Computed values

Crystal	Case	Theory	Remark	Result
N on O's site in amorphous In-Ga-Zn oxide (In:Ga:Zn = 1:1:4)	mean over sites	HISS	a learned potential made the glass; not checked against measurements, and a related check on crystals missed; a single hole may be bound too weakly	donor ionization energy (0/+) 1.45 eV; charge-state transition level (-/0) under the CBM 0.93 eV; charge-state transition level (0/+) referenced to the VBM 1.81 eV; acceptor ionization energy (-/0) 2.33 eV
CsCl-type ScPd	-	PBEsol + Boltzmann transport with electron-phonon scattering	the same calculation in r2SCAN missed its lab check	electron-phonon resistivity ρe-ph at T = 295 K 11.6 μΩ-cm; λ_mfp at 295 K, from ρλ/ρe-ph 6.57 nm
single Pt atom on freestanding GaSe monolayer with one Se vacancy in the top Se layer	-	RPBE on r2SCAN+rVV10 geometries	not checked against measurements; the path crosses beside the opening	out-of-plane migration barrier through the layer, starting at the deepest site 3.43 eV
bare Cu(111)	reaction HfI4 → HfI3* + I* at a full inhibitor layer of butanethiol (bound by BuSH → C4H9S* + ½ H2; 6.1 per nm²), 1.48 nm² cell, gas at 10 Pa	transition-state theory on rev-vdW-DF2//r2SCAN+rVV10	not checked against measurements; a higher saddle may lie on the way; an inhibitor lifts off the surface, over an unknown barrier; an unconfirmed saddle; includes a rearrangement of the surface; the inhibitors move aside, over an unknown barrier; with estimated vibrations	Arrhenius activation energy for reaction from the adsorbed state (250 °C) 2.05 eV; log10(k/s⁻¹) from the adsorbed state at 250 °C -7.0; log10 of the probability of reaction per gas-surface collision at 250 °C -22.2
wurtzite AlN with 8.33% In and 8.33% Y on the cation sublattice	cell and ions relaxed to zero stress, single Al₄₀In₄Y₄N₄₈ SQS cell	PBEsol	-	vL along c at constant D 9.15 km/s
SiMe4 adsorbed on hydroxylated monoclinic HfO2(-111), with 2.3 terminal OH and 2.3 bridging OH per nm²	coverage 0.76 per nm², intact	ωB97M-V//r2SCAN+rVV10	not checked against measurements	energy of adsorption, negative when adsorption is favorable -0.71 eV
CO adsorbed on Ir(111) precovered with 3.9 CH per nm²	1.03 nm² cell	r2SCAN+rVV10//rev-vdW-DF2	the same calculation in rev-vdW-DF2 missed its lab check on clean surfaces	Ead (negative = bound) -2.24 eV; adsorption energy relative to that on the clean surface (positive = destabilized) 0.18 eV
Pca2₁ ZrO₂ with 6.25% Si on the cation sites	(111) layer strained biaxially by 0%, random alloy modelled by a single Zr₃₀Si₂O₆₄ SQS, no domain walls, long axis as 1 and polarization direction as 3, fluorite taken as the nonpolar reference	LDA	not checked against measurements	C11 341 GPa; C22 374 GPa; C33 381 GPa; C23 135 GPa; C13 123 GPa; C12 136 GPa
amorphous phase of In-Ga-Zn-O with 3:1:1 cation stoichiometry	In atom (bonded to 5 O; 2.68 Å from the defect) at interstitial H (charge -1; as H on metal; nearest metals Zn at 1.7 Å, In at 1.9 Å, Zn at 2.3 Å, In at 2.7 Å and In at 3.3 Å)	HSE06 on r2SCAN geometries	such values missed their lab check, which had only other elements; a learned potential made the glass; usually not the lowest form at this charge; includes a lasting rearrangement of the glass	QCC C_Q for In-115 163 MHz
amorphous Si3N4 with 4.3 NH2 and 4.3 NH per nm²	reaction [C6H4N3]* + HfCl4 → Cl* + [C6H4N3]HfCl3 at a full inhibitor layer of benzotriazole (bound by benzotriazole + NH2* → C6H4N3* + NH3; 3.4 per nm²), less one molecule per cell,, 1.16 nm² cell	r2SCAN+rVV10	not checked against measurements; an unconfirmed saddle; its edge-sharing tetrahedra may be unusually reactive; one patch of a glass that a learned potential made; the slab has a lower form	ETS relative to the separated reactants -0.55 eV; transition-state energy relative to the adsorbed state 0.75 eV
nitrogen incorporated in place of oxygen in an amorphous oxide of In, Ga and Zn in the atomic ratio 3:2:1	O site originally coordinated by Ga (1.82 Å), Zn (1.88 Å) and In (2.14 Å)	HSE06	a learned potential made the glass; not checked against measurements, and a related check on crystals missed; one site in one model	charge-state transition level (-/+) referenced to the VBM 2.44 eV
(101) face of alpha-cristobalite SiO₂ carrying 4.9 hydroxyls per square nanometre as single silanols	C atom (bonded to 3 H and C; one of 4 alike) of intact adsorbed Ti(OEt)4, adsorbed at a surface density of 0.61 × 10¹⁴ per cm²	HSE06 ΔSCF on r2SCAN+rVV10 geometries	not checked against measurements	core-level C 1s binding-energy shift (relative to C bonded to 3 H and C in gaseous Ti(OEt)4) -0.43 eV
clean Pt(111) surface	one impact of a neutral 6.8 eV Xe atom, incident at 30° from the normal, on a line that passes 0.39 Å from Pt at the top and 0.99 Å from Pt 2.3 Å below the top, slab at 0 K, depths below the host's highest atom, negative above it	r2SCAN molecular dynamics	one trajectory, not a mean	E_kin,proj(t = 130.6 fs) 1.49 eV; E_kin,proj(t = 172.6 fs) 2.01 eV; E_kin,proj(t = 208.6 fs) 2.05 eV; E_kin,proj(t = 244.6 fs) 2.02 eV; E_kin,proj(t = 280.6 fs) 1.99 eV
germanium-doped tetragonal ZrO₂ (P42/nmc) with 3.12% of cation sites taken by Ge and 3.12% of O sites empty without charge compensation	cell and ions relaxed to zero stress, single Zr₃₁GeO₆₂ SQS cell	r2SCAN+rVV10	this method missed its lab check	total energy relative to the ferroelectric orthorhombic phase (Pca21) 4.5 meV per formula unit
HMe-amd adsorbed on Sc/Si-terminated ScSi(010) (axes c < a < b)	HMe-amd: N,N'-dimethylacetamidine	optB88-vdW//rev-vdW-DF2	the same calculation in rev-vdW-DF2 missed its lab check; the program warned about an electronic state	Ead (negative = bound) -1.81 eV; formation energy referenced to gas-phase CH₄, NH₃ and H₂ 2.68 eV
indium gallium oxide (amorphous, 1 In per 1 Ga)	O atom (bonded to 2 In and 1 Ga at 1.83 to 2.16 Å), undefected host, quenched structure no. 2	r²SCAN	such values missed their lab check; a learned potential made the glass	nuclear quadrupole coupling constant C_Q of ¹⁷O -2.65 MHz; EFG asymmetry parameter η 0.71